Computed values

formula & symmetry & system & functional & result & measured \\
\hline
MoO2 & Pbcn, No. 60 & - & r²SCAN & density 6.57 g/cm³; cohesive energy 5.83 eV/atom; states at Fermi level 0.276 per eV per atom & MoO2 (P21/c): density = 6470 kg/m³, or 6.47 g/cm³ (298 K), cohesive energy = 6 eV per atom (heat of atomization of crystalline solid) \\
B3MoTi (101) surface & Cmcm, No. 63 & - & r²SCAN & surface energy 2.95 J/m² & - \\
Cu5Sn4 (20-1) surface & C2, No. 5 & slab: large & RPBE & adsorption energy of H by RPBE 0.17 eV; adsorption energy of CO by RPBE -0.53 eV; adsorption energy of H less that of CO by RPBE 0.71 eV & - \\
In3Ru4Zr6 & I4/mmm, No. 139 & - & GGA-PBEsol & density 8.75 g/cm³; energy above competing phases 73 meV/atom; states at Fermi level 0.38 per eV per atom & - \\